Relaxed structures from a DFT study of interstitial H near the interface of orthorhombic Hf0.5Zr0.5O2(100) on amorphous Al2O3

They can include metastable forms and reference structures, such as a clean host or a free molecule. Learned potentials proposed many of the starting structures, and made any amorphous part.

A periodic cell (Al54HHf25O181Zr25, charge -1), relaxed in r2SCAN:
286
Lattice="11.3069 0 0 0.0483 11.343 0 0 0 24.4208" pbc="T T T"
O 6.195 1.493 0.139
O 7.036 3.897 0.103
O 3.517 8.188 0.111
O 4.406 10.79 0.128
O 1.355 3.418 0.187
O 8.588 6.043 0.156
O 4.621 4.434 0.262
O 10.073 10.096 0.362
O 8.896 2.137 0.461
O 11.07 6.463 0.477
O 1.774 10.974 0.517
Zr 4.13 6.414 1.044
H 6.132 8.987 1.054
Zr 6.298 11.006 1.113
Zr 1.869 1.654 1.159
Zr 8.802 4.278 1.155
Zr 11.07 8.311 1.237
Hf 1.034 5.087 1.407
Hf 7.438 7.371 1.383
Hf 9.825 0.617 1.548
Hf 5.518 2.988 1.473
Hf 3.214 9.727 1.484
O 3.748 1.806 1.832
O 8.139 10.883 1.949
O 10.606 4.052 2.074
O 1.512 8.613 2.074
O 5.876 6.227 2.234
O 9.377 7.981 2.364
O 0.361 1.158 2.502
O 2.746 5.661 2.527
O 7.278 3.417 2.599
O 4.97 10.275 2.606
O 3.828 8.015 2.747
O 6.027 1.208 2.763
O 1.592 3.411 2.786
O 8.312 5.734 2.759
O 10.548 10.29 2.859
O 0.31 6.458 3.066
O 2.573 10.974 3.131
O 9.338 1.754 3.214
O 4.843 3.95 3.215
O 7.09 8.52 3.22
Zr 8.775 9.668 3.726
Zr 4.292 0.656 3.783
Zr 11.104 2.907 3.778
Zr 6.567 5.167 3.823
Zr 2.08 7.44 3.791
Hf 9.812 6.387 4.042
Hf 7.519 1.872 4.111
Hf 3.04 4.108 4.107
Hf 5.296 8.653 4.12
Hf 0.76 10.914 4.108
O 3.112 2.051 4.642
O 9.941 4.352 4.645
O 7.677 11.13 4.641
O 5.391 6.614 4.714
O 0.913 8.876 4.653
O 0.104 1.293 5.145
O 2.375 5.837 5.133
O 9.199 8.103 5.094
O 6.893 3.568 5.213
O 4.651 10.402 5.184
O 5.763 1.322 5.4
O 1.255 3.571 5.405
O 8.057 5.858 5.372
O 3.516 8.136 5.398
O 10.326 10.377 5.443
O 8.805 2.035 5.846
O 11.095 6.565 5.802
O 4.287 4.288 5.861
O 6.579 8.857 5.852
O 2.059 11.096 5.853
Zr 1.92 1.81 6.418
Zr 8.714 4.111 6.415
Zr 4.202 6.369 6.421
Zr 10.988 8.63 6.403
Zr 6.482 10.916 6.412
Hf 9.954 0.623 6.733
Hf 0.932 5.158 6.723
Hf 7.742 7.43 6.72
Hf 5.469 2.898 6.761
Hf 3.239 9.71 6.759
O 3.763 1.715 7.308
O 10.556 3.983 7.301
O 6.064 6.25 7.26
O 1.518 8.581 7.302
O 8.297 10.818 7.322
O 2.706 5.661 7.726
O 0.432 1.111 7.751
O 7.249 3.416 7.794
O 9.507 7.953 7.771
O 5.039 10.2 7.838
O 6.132 1.161 8.05
O 8.438 5.68 7.99
O 3.889 7.958 8.015
O 10.635 10.203 8.038
O 1.592 3.391 8.057
O 9.384 1.759 8.498
O 4.881 3.988 8.506
O 0.358 6.295 8.457
O 7.155 8.499 8.476
O 2.672 10.808 8.518
Zr 6.616 5.167 9.031
Zr 2.113 7.388 9.021
Zr 4.381 0.585 9.064
Zr 11.09 2.864 9.062
Zr 8.833 9.713 9.094
Hf 0.806 10.822 9.305
Hf 7.591 1.862 9.436
Hf 3.076 4.015 9.369
Hf 9.872 6.397 9.359
Hf 5.374 8.59 9.419
O 5.355 6.541 9.833
O 3.183 1.978 9.936
O 0.926 8.813 9.921
O 10.04 4.367 9.989
O 7.706 11.18 9.978
O 0.184 1.19 10.325
O 2.427 5.732 10.258
O 6.982 3.589 10.392
O 9.303 8.114 10.43
O 4.739 10.336 10.536
O 8.051 5.894 10.551
O 10.302 10.434 10.636
O 5.729 1.347 10.727
O 1.295 3.481 10.726
O 3.519 8.07 10.68
O 6.786 8.896 11.015
O 8.883 2.021 11.172
O 4.347 4.235 11.235
O 11.119 6.602 11.19
O 2.11 10.915 11.205
Zr 1.89 1.553 11.54
Zr 4.114 6.282 11.649
Zr 8.629 4.175 11.67
Zr 11.071 8.757 11.663
Zr 6.524 10.866 11.724
Hf 0.821 5.06 11.905
Hf 7.892 7.428 11.976
Hf 3.407 9.55 12.134
Hf 10.015 0.612 12.177
Hf 5.359 2.757 12.213
O 5.921 6.838 12.346
O 10.465 4.109 12.655
O 2.369 5.95 12.737
O 8.461 10.67 12.71
O 3.452 1.957 12.757
O 1.521 8.54 12.802
O 0.408 1.616 12.946
O 7.112 3.403 12.987
O 8.334 5.718 13.105
O 9.697 8.078 13.143
O 11.128 10.359 13.117
O 6.158 0.935 13.227
O 5.218 9.823 13.207
O 3.841 7.722 13.455
O 7.398 8.276 13.827
O 9.441 1.95 13.896
Al 10.995 2.959 13.93
O 1.407 3.871 13.856
Al 5.655 7.773 13.92
O 2.886 10.45 13.918
O 4.448 3.793 14.131
Al 2.136 7.164 14.066
Al 8.702 9.505 14.094
Al 2.924 2.901 14.169
Al 1.215 9.921 14.201
Al 7.932 2.703 14.361
O 0.345 6.352 14.472
Al 7.718 5.716 14.768
O 5.961 6.06 14.779
Al 10.221 7.352 14.755
Al 6.431 0.327 14.857
Al 4.25 9.944 15.015
Al 4.514 5.153 15.221
O 2.797 5.803 15.339
O 1.605 8.426 15.298
O 7.816 10.552 15.277
O 8.175 4.114 15.396
Al 1.024 4.934 15.392
O 10.082 9.056 15.395
O 7.013 1.813 15.512
O 2.351 2.142 15.548
O 5.312 8.517 15.511
O 10.886 3.807 15.561
O 0.799 10.992 15.631
O 8.945 6.609 15.715
O 5.09 11.322 15.812
Al 1.666 0.93 16.5
O 3.289 9.917 16.538
Al 9.459 3.898 16.623
Al 11.052 9.967 16.588
O 4.478 4.887 16.974
Al 6.168 8.136 17.022
Al 2.25 8.634 16.953
Al 8.24 10.292 16.981
Al 7.35 1.981 17.209
O 1.215 5.189 17.212
O 9.111 2.268 17.266
O 7.899 8.615 17.334
O 6.705 6.429 17.364
O 9.848 10.887 17.447
Al 2.954 5.647 17.5
Al 4.369 11 17.507
O 0.484 1.417 17.741
Al 8.625 6.828 17.66
O 7.314 0.281 17.759
O 2.807 0.641 17.83
O 3.121 7.371 17.765
O 0.781 9.209 17.807
O 6.492 3.249 17.884
O 9.197 5.014 17.919
Al 5.974 4.884 17.959
O 5.405 9.425 17.961
O 10.416 7.177 18.129
Al 10.137 1.17 18.237
Al 0.214 5.831 18.547
O 5.074 0.338 18.996
Al 1.67 1.106 19.154
Al 0.068 8.334 19.24
O 3.141 5.349 19.314
Al 6.894 0.104 19.475
O 8.168 6.632 19.526
O 1.227 6.986 19.461
Al 5.041 9.184 19.646
O 5.981 4.992 19.71
O 10.212 2.104 19.783
O 1.699 2.85 19.753
O 10.908 4.739 19.797
Al 3.088 7.234 19.765
O 5.014 7.447 19.847
O 3.254 9.205 19.849
Al 9.085 5.054 19.914
O 0.549 11.21 19.932
O 8.793 0.159 19.992
O 9.824 8.91 20.015
O 4.468 2.875 20.343
O 8.152 3.643 20.308
Al 3.061 3.901 20.269
Al 4.461 1.117 20.447
O 6.8 1.617 20.37
Al 0.101 3.19 20.417
O 6.378 10.082 20.444
O 2.782 0.558 20.488
Al 6.307 3.402 20.518
Al 6.42 6.554 20.466
Al 8.604 1.931 20.647
Al 10.287 10.572 20.62
Al 2.067 10.257 20.715
O 0.809 8.97 20.913
Al 8.943 7.597 20.983
O 7.311 7.94 21.422
O 9.286 5.895 21.567
O 2.98 7.208 21.799
O 2.484 4.322 21.95
O 4.922 0.374 22.027
O 0.208 2.755 22.13
O 6.021 6.008 22.123
Al 6.16 10.387 22.169
O 6.254 3.361 22.335
Al 0.23 8.129 22.334
O 8.748 2 22.409
O 0.402 6.37 22.435
O 2.733 10.117 22.419
O 10.359 10.661 22.379
Al 2.078 5.936 22.642
O 9.777 8.149 22.562
O 5.267 8.905 22.598
Al 3.556 8.57 22.811
Al 1.764 3.016 22.939
Al 6.522 7.614 22.969
Al 3.559 0.16 23.149
O 7.488 10.732 23.24
Al 9.999 5.909 23.267
O 2.674 1.625 23.422
Al 10.172 2.436 23.415
Al 5.927 4.814 23.417
Al 8.948 9.635 23.381
Al 7.33 2.386 23.481
O 10.021 4.174 23.793
O 0.723 8.911 23.802
Al 0.261 10.694 23.815
O 7.809 8.386 24.065
O 11.129 1.112 24.272
O 2.371 5.842 24.37
O 5.889 6.693 24.358

A periodic cell (Al54HHf25O181Zr25, charge +1), relaxed in r2SCAN:
286
Lattice="11.3069 0 0 0.0483 11.343 0 0 0 24.4208" pbc="T T T"
O 7.106 3.951 0.014
O 6.185 1.593 0.076
O 1.381 3.429 0.141
O 3.613 8.217 0.102
O 7.537 8.696 0.121
O 4.692 4.494 0.224
O 8.608 6.119 0.154
O 10.09 10.092 0.387
O 9.022 2.173 0.528
O 11.117 6.456 0.513
O 1.839 10.993 0.514
Zr 6.508 11.149 1.023
Zr 1.912 1.681 1.123
Zr 8.866 4.245 1.143
Zr 4.137 6.4 1.057
Zr 11.084 8.319 1.231
Hf 5.547 3.052 1.446
Hf 1.074 5.08 1.417
Hf 7.552 7.215 1.517
Hf 3.177 9.723 1.494
Hf 9.923 0.63 1.558
O 3.807 1.764 1.753
O 8.209 10.963 1.974
O 10.658 4.047 2.071
O 1.539 8.587 2.07
O 5.925 6.174 2.235
O 9.44 7.922 2.423
O 5.071 10.243 2.365
O 0.446 1.133 2.499
O 7.313 3.412 2.548
O 2.802 5.643 2.527
O 6.093 1.214 2.698
O 3.858 8.011 2.737
O 1.652 3.39 2.756
O 8.369 5.671 2.795
O 10.589 10.268 2.868
O 0.379 6.4 3.099
O 7.093 8.575 3.091
O 2.648 10.909 3.146
O 9.415 1.764 3.225
O 4.874 3.918 3.203
Zr 4.358 0.638 3.721
Zr 8.831 9.651 3.745
Zr 11.163 2.895 3.786
Zr 2.116 7.42 3.814
Zr 6.595 5.122 3.87
Hf 7.581 1.847 4.089
Hf 3.078 4.082 4.115
Hf 9.889 6.355 4.082
Hf 5.34 8.632 4.091
Hf 0.807 10.894 4.123
O 3.174 2.01 4.604
O 7.731 11.12 4.617
O 10.007 4.33 4.661
O 5.448 6.615 4.699
O 0.948 8.855 4.653
O 0.147 1.278 5.14
O 2.418 5.818 5.135
O 9.223 8.085 5.096
O 4.705 10.379 5.086
O 6.944 3.528 5.189
O 5.804 1.299 5.362
O 1.32 3.548 5.399
O 8.098 5.827 5.382
O 3.562 8.119 5.39
O 10.367 10.362 5.439
O 8.841 2.015 5.838
O 4.356 4.283 5.831
O 11.136 6.556 5.813
O 6.637 8.845 5.797
O 2.095 11.078 5.843
Zr 1.954 1.784 6.419
Zr 8.753 4.083 6.43
Zr 4.232 6.358 6.426
Zr 11.014 8.621 6.423
Zr 6.514 10.9 6.392
Hf 9.983 0.611 6.74
Hf 0.969 5.136 6.738
Hf 7.77 7.415 6.723
Hf 5.502 2.868 6.752
Hf 3.264 9.689 6.75
O 3.793 1.706 7.289
O 10.592 3.972 7.301
O 6.089 6.247 7.251
O 1.547 8.573 7.296
O 8.322 10.81 7.306
O 0.464 1.101 7.748
O 2.741 5.649 7.724
O 7.269 3.404 7.776
O 9.529 7.942 7.771
O 5.055 10.196 7.789
O 6.155 1.146 8.035
O 8.46 5.665 7.996
O 3.909 7.949 8.009
O 10.655 10.196 8.04
O 1.619 3.382 8.057
O 9.406 1.757 8.49
O 4.9 3.971 8.487
O 0.382 6.284 8.454
O 7.166 8.503 8.454
O 2.693 10.795 8.505
Zr 6.63 5.156 9.029
Zr 2.129 7.38 9.027
Zr 4.396 0.575 9.055
Zr 11.115 2.858 9.07
Zr 8.847 9.709 9.097
Hf 0.831 10.818 9.309
Hf 7.609 1.854 9.428
Hf 3.104 4.002 9.377
Hf 9.892 6.389 9.365
Hf 5.392 8.573 9.414
O 5.371 6.533 9.829
O 3.19 1.959 9.935
O 0.935 8.806 9.918
O 10.066 4.363 9.997
O 7.715 11.175 9.97
O 0.191 1.186 10.324
O 2.439 5.724 10.257
O 7.006 3.583 10.373
O 9.309 8.111 10.426
O 4.745 10.326 10.512
O 8.065 5.89 10.556
O 10.306 10.437 10.64
O 5.738 1.346 10.717
O 1.31 3.474 10.734
O 3.526 8.058 10.673
O 6.8 8.898 11.005
O 8.889 2.021 11.172
O 4.361 4.23 11.219
O 11.128 6.605 11.189
O 2.107 10.911 11.194
Zr 1.882 1.551 11.552
Zr 8.629 4.169 11.673
Zr 4.107 6.273 11.652
Zr 11.068 8.76 11.661
Zr 6.523 10.867 11.711
Hf 0.81 5.055 11.903
Hf 7.892 7.427 11.972
Hf 3.394 9.542 12.116
Hf 10.011 0.619 12.181
Hf 5.346 2.746 12.215
O 5.915 6.851 12.34
O 10.461 4.122 12.665
O 8.448 10.685 12.709
O 3.436 1.976 12.767
O 2.359 5.927 12.753
O 1.513 8.541 12.796
O 0.388 1.638 12.955
O 7.097 3.409 12.982
O 8.333 5.725 13.114
O 9.687 8.097 13.147
O 11.117 10.364 13.127
O 6.126 0.932 13.22
O 5.207 9.803 13.185
O 3.819 7.715 13.443
O 7.394 8.272 13.842
O 9.414 1.985 13.922
O 1.373 3.868 13.93
Al 5.632 7.817 13.89
O 2.87 10.463 13.895
Al 10.963 2.982 13.96
O 4.421 3.829 14.115
Al 2.11 7.174 14.058
Al 8.684 9.523 14.089
Al 2.91 2.91 14.192
Al 1.203 9.935 14.202
Al 7.907 2.747 14.382
O 0.319 6.38 14.471
Al 7.685 5.771 14.755
O 5.934 6.109 14.793
Al 10.194 7.373 14.757
Al 6.41 0.355 14.852
Al 4.219 9.968 14.996
Al 4.485 5.191 15.193
O 1.576 8.441 15.296
O 7.796 10.582 15.27
O 8.07 4.168 15.431
Al 0.966 4.969 15.406
O 2.764 5.831 15.371
O 10.037 9.073 15.423
O 6.972 1.846 15.52
O 5.274 8.547 15.484
O 2.406 2.1 15.568
O 10.796 3.889 15.591
O 0.779 10.999 15.645
O 8.933 6.615 15.749
O 5.07 11.336 15.803
Al 1.688 0.908 16.512
O 3.233 9.956 16.514
Al 11.027 9.982 16.6
Al 9.361 4.033 16.653
O 4.46 4.892 16.944
Al 6.129 8.166 16.981
Al 2.214 8.655 16.952
Al 8.232 10.326 16.963
Al 7.32 2.013 17.212
O 1.164 5.232 17.225
O 9.073 2.365 17.25
O 7.864 8.654 17.332
O 6.65 6.481 17.42
Al 2.926 5.667 17.45
O 9.834 10.936 17.462
Al 4.345 11.009 17.477
O 0.501 1.432 17.742
Al 8.555 6.905 17.678
O 7.33 0.317 17.77
O 3.091 7.389 17.767
O 0.723 9.184 17.825
O 2.796 0.63 17.881
Al 5.946 4.881 17.906
O 5.338 9.425 17.905
O 6.444 3.229 17.977
O 8.957 5.096 18.002
Al 10.139 1.261 18.133
O 10.329 7.156 18.262
Al 0.213 5.85 18.599
O 5.07 0.292 18.984
Al 1.654 1.1 19.186
O 3.101 5.351 19.282
Al 0.037 8.338 19.307
Al 6.896 0.094 19.471
O 1.206 6.997 19.495
Al 4.969 9.239 19.58
O 10.15 2.068 19.749
O 5.851 4.986 19.669
O 7.967 6.843 19.721
Al 3.045 7.238 19.736
O 1.648 2.844 19.76
O 10.828 4.721 19.767
O 3.194 9.214 19.812
O 4.967 7.51 19.89
Al 9.02 5.144 19.956
O 0.538 11.204 19.989
O 8.692 0.134 20.143
O 9.825 8.92 20.137
Al 3.026 3.894 20.23
O 4.428 2.855 20.281
O 8.112 3.695 20.319
Al 6.296 6.498 20.344
O 6.39 9.994 20.338
Al 4.475 1.106 20.407
O 6.762 1.636 20.357
Al 0.035 3.177 20.393
Al 6.256 3.4 20.404
O 2.784 0.56 20.549
Al 8.56 1.955 20.647
Al 2.034 10.244 20.721
Al 10.235 10.612 20.665
O 0.817 8.94 20.972
Al 8.89 7.721 21.136
O 9.299 6.01 21.564
O 3.028 7.153 21.789
O 5.031 0.309 21.934
O 2.484 4.3 21.925
O 7.721 8.746 22.04
O 0.165 2.744 22.106
O 6.406 6.301 22.085
Al 6.391 10.306 22.074
O 6.172 3.556 22.239
O 8.689 2.068 22.421
O 0.446 6.361 22.443
Al 0.253 8.121 22.409
O 2.773 10.086 22.391
O 10.309 10.582 22.419
Al 2.103 5.898 22.641
O 5.285 8.965 22.666
Al 3.545 8.522 22.774
Al 3.586 0.196 22.949
Al 1.743 2.99 22.889
O 9.847 8.008 22.902
Al 6.606 7.797 23.141
Al 7.198 2.509 23.322
Al 10.039 6 23.287
O 2.71 1.624 23.365
Al 10.15 2.462 23.428
Al 6.037 5.001 23.393
Al 8.858 9.605 23.421
O 7.441 10.886 23.404
O 10.022 4.224 23.767
O 0.82 8.939 23.83
Al 0.256 10.684 23.815
H 4.863 9.931 23.891
O 11.17 1.105 24.231
O 5.91 6.702 24.344
O 2.415 5.864 24.371
O 4.501 10.73 24.366

A periodic cell (Al54HHf25O181Zr25, charge +1), relaxed in r2SCAN:
286
Lattice="11.3069 0 0 0.0483 11.343 0 0 0 24.4208" pbc="T T T"
O 7.108 3.943 0.009
O 6.184 1.599 0.056
O 1.391 3.395 0.142
O 3.61 8.234 0.126
O 7.613 8.648 0.119
O 4.526 10.736 0.085
O 4.69 4.496 0.211
O 8.623 6.08 0.164
O 10.231 9.977 0.376
O 9.047 2.146 0.534
O 11.137 6.409 0.488
O 1.844 10.923 0.504
Zr 4.145 6.393 1.042
Zr 6.468 11.145 0.981
Zr 1.933 1.641 1.126
Zr 8.875 4.21 1.147
Zr 11.105 8.226 1.277
Hf 5.557 3.053 1.448
Hf 1.092 5.045 1.411
Hf 9.933 0.578 1.548
Hf 7.552 7.178 1.52
Hf 3.289 9.755 1.539
O 3.811 1.788 1.782
O 8.225 10.905 1.93
O 1.573 8.588 2.039
O 10.669 4.05 2.074
O 5.92 6.126 2.228
O 9.469 7.894 2.438
O 0.454 1.114 2.489
O 7.326 3.401 2.544
O 2.815 5.633 2.51
O 5.133 10.231 2.486
O 6.108 1.217 2.68
O 3.894 8.007 2.736
O 1.656 3.38 2.762
O 8.374 5.657 2.8
O 10.586 10.264 2.886
O 0.384 6.436 3.059
O 7.113 8.52 3.101
O 2.668 10.94 3.146
O 9.427 1.74 3.208
O 4.887 3.9 3.215
Zr 4.39 0.655 3.744
Zr 8.821 9.647 3.733
Zr 11.167 2.881 3.781
Zr 2.136 7.428 3.794
Zr 6.596 5.12 3.881
Hf 7.597 1.844 4.078
Hf 3.087 4.077 4.116
Hf 9.894 6.353 4.083
Hf 5.358 8.654 4.11
Hf 0.817 10.891 4.12
O 3.186 2.015 4.623
O 0.965 8.853 4.641
O 7.727 11.115 4.607
O 10.02 4.323 4.656
O 5.464 6.619 4.7
O 0.158 1.275 5.137
O 2.427 5.822 5.119
O 9.232 8.083 5.096
O 4.704 10.395 5.131
O 6.96 3.523 5.186
O 5.82 1.306 5.36
O 1.328 3.548 5.401
O 8.114 5.824 5.386
O 3.576 8.127 5.383
O 10.381 10.36 5.446
O 8.856 2.01 5.829
O 4.369 4.291 5.829
O 11.15 6.554 5.8
O 6.652 8.855 5.804
O 2.096 11.075 5.847
Zr 1.963 1.784 6.421
Zr 8.763 4.078 6.429
Zr 4.241 6.364 6.42
Zr 11.023 8.621 6.418
Zr 6.521 10.908 6.404
Hf 9.996 0.608 6.74
Hf 0.98 5.137 6.732
Hf 7.782 7.414 6.724
Hf 5.51 2.874 6.753
Hf 3.276 9.695 6.754
O 3.804 1.706 7.293
O 10.602 3.975 7.3
O 6.097 6.25 7.25
O 1.556 8.573 7.292
O 8.331 10.813 7.308
O 0.471 1.103 7.75
O 2.748 5.653 7.715
O 7.276 3.406 7.773
O 9.54 7.943 7.769
O 5.07 10.196 7.807
O 6.163 1.15 8.035
O 8.468 5.666 7.997
O 3.918 7.952 8.008
O 10.662 10.196 8.043
O 1.628 3.383 8.057
O 9.412 1.763 8.488
O 4.907 3.973 8.488
O 0.388 6.285 8.45
O 7.177 8.5 8.458
O 2.701 10.799 8.507
Zr 6.637 5.161 9.028
Zr 2.135 7.382 9.022
Zr 4.403 0.579 9.06
Zr 11.122 2.862 9.069
Zr 8.854 9.711 9.097
Hf 0.837 10.819 9.31
Hf 7.618 1.856 9.429
Hf 3.111 4.004 9.377
Hf 9.9 6.39 9.365
Hf 5.399 8.578 9.416
O 5.377 6.535 9.83
O 3.196 1.962 9.939
O 0.94 8.807 9.917
O 10.071 4.364 9.998
O 7.719 11.177 9.971
O 0.195 1.188 10.323
O 2.447 5.727 10.252
O 7.012 3.586 10.37
O 9.313 8.112 10.425
O 4.749 10.331 10.52
O 8.069 5.893 10.557
O 10.309 10.439 10.641
O 5.744 1.351 10.721
O 1.314 3.476 10.734
O 3.532 8.062 10.672
O 6.803 8.902 11.009
O 8.891 2.022 11.174
O 4.365 4.234 11.219
O 11.131 6.607 11.189
O 2.111 10.912 11.198
Zr 1.883 1.552 11.553
Zr 8.628 4.17 11.673
Zr 4.11 6.276 11.653
Zr 11.071 8.761 11.66
Zr 6.526 10.871 11.716
Hf 0.809 5.054 11.904
Hf 7.893 7.429 11.972
Hf 3.4 9.544 12.12
Hf 10.013 0.619 12.183
Hf 5.344 2.748 12.217
O 5.916 6.855 12.343
O 10.457 4.125 12.665
O 2.358 5.933 12.748
O 8.448 10.689 12.714
O 3.434 1.985 12.767
O 1.516 8.545 12.794
O 0.386 1.643 12.955
O 7.096 3.408 12.983
O 8.329 5.725 13.115
O 9.684 8.098 13.143
O 11.12 10.365 13.125
O 6.123 0.935 13.228
O 5.212 9.805 13.192
O 3.819 7.719 13.446
O 7.394 8.271 13.846
O 9.412 1.986 13.927
O 1.365 3.881 13.922
Al 5.631 7.82 13.895
O 2.874 10.466 13.9
Al 10.959 2.986 13.961
O 4.416 3.84 14.119
Al 2.108 7.176 14.058
Al 8.677 9.525 14.092
Al 2.904 2.928 14.183
Al 1.207 9.934 14.196
Al 7.9 2.741 14.385
O 0.312 6.384 14.474
Al 7.673 5.767 14.752
O 5.924 6.11 14.796
Al 10.183 7.371 14.753
Al 6.4 0.354 14.859
Al 4.217 9.966 15.007
Al 4.471 5.199 15.203
O 1.574 8.444 15.293
O 7.789 10.584 15.276
O 8.06 4.166 15.431
Al 0.963 4.975 15.411
O 2.753 5.838 15.37
O 10.026 9.073 15.419
O 6.965 1.844 15.531
O 5.273 8.547 15.492
O 2.387 2.121 15.555
O 10.791 3.893 15.593
O 0.776 11.002 15.634
O 8.921 6.613 15.747
O 5.069 11.329 15.821
Al 1.683 0.918 16.491
O 3.233 9.945 16.523
Al 9.351 4.029 16.649
Al 11.018 9.99 16.585
O 4.441 4.894 16.957
Al 6.117 8.166 16.994
Al 2.207 8.65 16.952
Al 8.221 10.325 16.968
Al 7.309 2.006 17.225
O 1.156 5.229 17.234
O 9.062 2.362 17.251
O 7.855 8.652 17.335
O 6.633 6.478 17.418
Al 2.913 5.669 17.486
O 9.826 10.937 17.459
Al 4.335 10.998 17.495
O 0.494 1.441 17.719
Al 8.537 6.899 17.665
O 7.32 0.31 17.791
O 3.068 7.39 17.788
O 0.707 9.182 17.806
O 2.795 0.645 17.851
Al 5.934 4.878 17.909
O 5.329 9.408 17.94
O 6.429 3.222 17.992
O 8.935 5.09 17.999
Al 10.139 1.261 18.125
O 10.308 7.147 18.251
Al 0.19 5.838 18.602
O 5.051 0.264 19.018
Al 1.652 1.115 19.155
O 3.082 5.363 19.317
Al 11.329 8.34 19.273
Al 6.878 0.069 19.491
O 1.171 6.992 19.502
Al 4.935 9.245 19.619
O 10.136 2.054 19.745
O 1.631 2.857 19.735
O 5.833 4.984 19.671
O 7.924 6.841 19.708
O 10.802 4.706 19.767
Al 3.003 7.271 19.778
O 3.157 9.235 19.792
Al 8.995 5.125 19.946
O 4.915 7.514 19.953
O 0.519 11.217 19.968
O 9.822 8.896 20.142
O 8.68 0.103 20.179
Al 3.02 3.88 20.226
O 4.424 2.843 20.277
O 8.098 3.674 20.311
Al 4.457 1.093 20.445
O 6.754 1.618 20.366
Al 0.024 3.162 20.395
Al 6.244 3.385 20.389
Al 6.254 6.496 20.356
O 6.366 9.982 20.387
O 2.766 0.584 20.5
Al 8.55 1.934 20.648
Al 2.029 10.289 20.705
Al 10.242 10.597 20.672
O 0.81 8.956 20.939
Al 8.846 7.701 21.091
O 9.259 6.005 21.55
O 2.491 4.255 21.93
O 2.859 7.219 21.853
O 5.037 0.316 21.98
O 7.744 8.727 22.04
O 0.177 2.705 22.103
O 6.401 6.296 22.095
Al 6.421 10.345 22.117
O 6.168 3.558 22.228
Al 0.186 8.026 22.285
O 8.687 2.054 22.42
O 0.39 6.266 22.398
O 2.736 10.187 22.394
O 10.357 10.522 22.426
Al 2.059 5.836 22.624
O 5.368 9.002 22.772
Al 1.759 2.931 22.892
O 9.864 7.967 22.934
Al 2.757 8.547 23.048
Al 3.676 0.151 23.108
Al 6.652 7.774 23.153
Al 7.192 2.514 23.304
Al 10.018 5.955 23.28
O 2.743 1.593 23.402
Al 10.157 2.422 23.429
Al 6.035 4.993 23.391
Al 8.901 9.555 23.436
O 7.51 10.875 23.43
H 4.959 9.328 23.604
O 1.015 8.794 23.65
O 10.014 4.186 23.754
Al 0.337 10.637 23.793
O 11.178 1.051 24.217
O 2.406 5.869 24.349
O 5.939 6.705 24.365
